First-principles data

[PBEsol] Zr₄Ir₂Co (space group R3̄m, rhombohedral), +2% biaxial strain in the (0001) plane: cell volume per atom = 19.0 Å^3/atom
[r2SCAN] Ti₂AlN (space group P6₃/mmc, hexagonal), +0.8% uniaxial strain along [0001]: cell volume per atom = 13.2 Å^3/atom
[r2SCAN] Cu₃Ag₂Sn (space group Amm2, orthorhombic), +1.2% uniaxial strain along [100]: cell volume per atom = 15.3 Å^3/atom
[r2SCAN] TiWMn₄ (space group F4̄3m, cubic): cell volume per atom = 12.2 Å^3/atom
[PBEsol] Sn₆S₂PoTe₃ (space group C2/m, monoclinic), +2.25% uniaxial strain along [010]: cell volume per atom = 29.0 Å^3/atom
[r2SCAN] In₂Ti₂O₇ (space group C2/m, monoclinic): cell volume per atom = 13.8 Å^3/atom
[PET-OMat-S (machine-learned potential)] PdPt2AsTe (space group P21/m): cell volume per atom = 19.7 Å^3/atom
[vdW-DF3-opt1] BS (boron monosulfide) (space group Fmm2, orthorhombic): cell volume per atom = 13.8 Å^3/atom